Calculated properties

Calculations on NbTa2CN2 (P3m1, trigonal) with vdW-DF3-opt1 yield a D(E) averaged from about 0.2 eV below to about 0.2 eV above E_F of 0.416 states/eV per atom.

Calculations on Ru3Ta2 (I4/mmm, tetragonal) with GGA-PBEsol yield a D(E) averaged from about 0.2 eV below to about 0.2 eV above E_F of 0.729 states/eV per atom.

Calculations on the (001) surface of In2Cu2Sn (C2/c) (5.7 Å film) with r²SCAN yield a D(E) averaged from about 0.2 eV below to about 0.2 eV above E_F of 0.404 states/eV per atom.

With GGA-PBEsol, we obtain for the (10-10) surface of Ti3TaNb2Ru6 (P-3m1) (7.6 Å film) a D(E) averaged from about 0.2 eV below to about 0.2 eV above E_F of 0.759 states/eV per atom.

With vdW-DF3-opt1, we obtain for the (010) facet of Ti2CoS4 (C2/m, monoclinic) (slab thickness = 6.6 Å) a D(E) averaged from about 0.2 eV below to about 0.2 eV above E_F of 0.579 states/eV per atom.

Calculations on the (10-10) facet of Zn3NiZr2 (P63/mmc, hexagonal) (slab thickness = 8.8 Å) with HISS yield a D(E) averaged from about 0.2 eV below to about 0.2 eV above E_F of 0.493 states/eV per atom, an electron spin polarization in an energy window around E_F of -1.43 % and a max. atomic spin moment m_s of 0.896 μB.

With r²SCAN, we obtain for the (001) facet of Ga2Mg5 (C2/c, monoclinic) (slab thickness = 4.5 Å) (remark: doubtful) a D(E) averaged from about 0.2 eV below to about 0.2 eV above E_F of 0.372 states/eV per atom.

Calculations on the (100) facet of AlCuNb (I4mm, tetragonal) (slab thickness = 8.6 Å) with HISS yield a D(E) averaged from about 0.2 eV below to about 0.2 eV above E_F of 0.195 states/eV per atom.

Calculations on the (100) facet of CoIr2Mo (I4/mmm, tetragonal) (slab thickness = 7.6 Å) with GGA-PBEsol yield a D(E) averaged from about 0.2 eV below to about 0.2 eV above E_F of 1.251 states/eV per atom, an electron spin polarization in an energy window around E_F of -13.11 % and a max. atomic spin moment m_s of 1.290 μB.

With vdW-DF-cx, we obtain for the (010) facet of Al4RuMo (Cmmm, orthorhombic) (slab thickness = 12.7 Å) a D(E) averaged from about 0.2 eV below to about 0.2 eV above E_F of 0.614 states/eV per atom.

With HSE12s+SOC, we obtain for InZnPt (F-43m, cubic) a D(E) averaged from about 0.2 eV below to about 0.2 eV above E_F of 0.352 states/eV per atom and an average band velocity magnitude at E_F of 11.59 10⁵ m/s.

With HSE12, we obtain for a (010) film of Hf3Pd2NiGaAl2 (about 12 Å thick ({10-10} on the underlying hexagonal axes)) a D(E) averaged from about 0.2 eV below to about 0.2 eV above E_F of 0.362 states/eV per atom.

With r²SCAN, we obtain for the (100) facet of InZrSc (I4mm, tetragonal) (slab thickness = 4.9 Å) a D(E) averaged from about 0.2 eV below to about 0.2 eV above E_F of 1.317 states/eV per atom.

Calculations on a (010) slab of NiRuMo (thickness ≈ 8 Å, indices referred to the ordered cell) with HSE06 yield a D(E) averaged from about 0.2 eV below to about 0.2 eV above E_F of 0.635 states/eV per atom.

Calculations on the (001) surface of YCo4Sn6 (I-42m) (9.3 Å film) with OFR2 yield a D(E) averaged from about 0.2 eV below to about 0.2 eV above E_F of 0.678 states/eV per atom.

Calculations on the (100) facet of TiHf2N3 (P21/m, monoclinic) (slab thickness = 16.2 Å) with HSE06 yield a D(E) averaged from about 0.2 eV below to about 0.2 eV above E_F of 0.289 states/eV per atom.

With HSE06, we obtain for the (110) facet of Zn8Cu (I4/mmm, tetragonal) (slab thickness = 11.4 Å) (remark: doubtful) a D(E) averaged from about 0.2 eV below to about 0.2 eV above E_F of 0.279 states/eV per atom.

Calculations on the (001) facet of MnP-type RhSb (slab thickness = 6.3 Å) with r²SCAN yield a D(E) averaged from about 0.2 eV below to about 0.2 eV above E_F of 0.382 states/eV per atom.

With LDA, we obtain for AlGa2Mn3 (Cmmm, orthorhombic) a D(E) averaged from about 0.2 eV below to about 0.2 eV above E_F of 0.543 states/eV per atom, an electron spin polarization in an energy window around E_F of -32.21 % and a max. atomic spin moment m_s of 2.555 μB.

With optPBE-vdW, we obtain for the (110) facet of Al4RuSc5 (P4/mmm, tetragonal) (slab thickness = 9.3 Å) a D(E) averaged from about 0.2 eV below to about 0.2 eV above E_F of 0.661 states/eV per atom.

With r²SCAN, we obtain for a (100) slab of Al8Cu (parent-cubic {110} orientation, with a thickness of about 8 Å) a D(E) averaged from about 0.2 eV below to about 0.2 eV above E_F of 0.319 states/eV per atom.

Calculations on the (110) surface of CuIn3 (P21/m) (7.1 Å film) with r²SCAN (remark: doubtful) yield a D(E) averaged from about 0.2 eV below to about 0.2 eV above E_F of 0.349 states/eV per atom.

Calculations on Y3La2 (R-3m, rhombohedral) with r2SCAN+SOC yield a D(E) averaged from about 0.2 eV below to about 0.2 eV above E_F of 1.241 states/eV per atom.

Calculations on Sc4NiCu3 (P4/mmm) with HISS yield a D(E) averaged from about 0.2 eV below to about 0.2 eV above E_F of 0.566 states/eV per atom.

Calculations on the (11-20) facet of Ga2RuCa (R-3m, rhombohedral) (slab thickness = 10.5 Å) with HSE06 yield a D(E) averaged from about 0.2 eV below to about 0.2 eV above E_F of 0.363 states/eV per atom.

With r2SCAN+SOC, we obtain for the (110) facet of AuTiZr2 (P4/mmm, tetragonal) (slab thickness = 4.4 Å) a D(E) averaged from about 0.2 eV below to about 0.2 eV above E_F of 1.326 states/eV per atom.

With HSE06, we obtain for the (11-20) surface of ZrAgAl (P63/mmc) (9.1 Å film) a D(E) averaged from about 0.2 eV below to about 0.2 eV above E_F of 0.770 states/eV per atom.

With HSE06, we obtain for the (001) facet of WP4 (C2/c, monoclinic) (slab thickness = 10.9 Å) a D(E) averaged from about 0.2 eV below to about 0.2 eV above E_F of 0.216 states/eV per atom.

With OFR2, we obtain for GaAgBaGe2 (I-4m2, tetragonal) a D(E) averaged from about 0.2 eV below to about 0.2 eV above E_F of 0.274 states/eV per atom.

With rVV10, we obtain for the (100) facet of WHf2Si2 (P4/mbm, tetragonal) (slab thickness = 16.5 Å) a D(E) averaged from about 0.2 eV below to about 0.2 eV above E_F of 0.583 states/eV per atom.

With r2SCAN+SOC, we obtain for the (010) facet of BiY3Te2 (C2/m, monoclinic) (slab thickness = 13.0 Å) a D(E) averaged from about 0.2 eV below to about 0.2 eV above E_F of 0.629 states/eV per atom.

With GGA-PBEsol, we obtain for the (100) facet of Ag2Pt5Mg (I4/mmm, tetragonal) (slab thickness = 9.8 Å) a D(E) averaged from about 0.2 eV below to about 0.2 eV above E_F of 0.738 states/eV per atom.